Simulation summary

Crystal & Space group & System & Functional & Remark & Result \\
\hline
Ge₅Si₁₁ & Cm & H at an interstitial site & r2SCAN with HSE06 band edges & - & (+/-) thermodynamic transition level above the valence band edge 0.61 eV; (+/-) thermodynamic transition level below the conduction band edge 0.44 eV \\
Er3CuSnS7 & P63 & (11-20) surface, ending in half a plane of Cu2Sn2S2 over ErS2 & r²SCAN & - & vertical relaxation of surface copper (negative towards the centre of the slab) -0.76 Å; vertical relaxation of surface tin (negative towards the centre of the slab) -0.56 Å; vertical relaxation of surface sulfur (negative towards the centre of the slab) 0.16 Å \\
β-Si3N4 & P63/m & C on Si's site next to interstitial H & HSE06 & C_Si(-4) can rearrange into a lower defect; some electrons of C_Si(-4) may be the host's own; C_Si(-4) may not be converged & E_bind for Fermi level at the conduction band minimum (isolated defects minus complex) 0.57 eV \\
monoclinic zirconia & - & Mg-for-Zr substitution complexed with a Hf-for-Zr substitution & r²SCAN & - & (0/2-) thermodynamic transition level above the valence band edge 0.55 eV \\
praseodymium indate & Pnma & interstitial O & r2SCAN with HSE06 band edges & - & luminescence band width at room temperature for capture of a hole by the defect with charge -2 0.62 eV \\
filled skutterudite CeFe₄P₁₂ & Im3̄ & O-for-P substitution, growth conditions giving the lowest defect formation energy & r2SCAN with HSE06 band edges & - & ΔH_f (E_F = E_VBM + E_g/2) 3.12 eV \\
Ba₂CaAl₂As₄ & C2/m & La-for-Ca substitution, growth conditions giving the lowest defect formation energy & r2SCAN+rVV10 with HSE06 band edges & - & formation energy at the VBM for charge state +1 -0.42 eV; formation energy at the VBM for charge state 0 0.40 eV \\
Cu₂BeSiSe₄ & I4̄2m & H at an interstitial site, growth conditions giving the lowest defect formation energy & r2SCAN with HSE06 band edges & - & formation energy at the VBM for charge state +1 1.38 eV; formation energy at the VBM for charge state -1 2.47 eV \\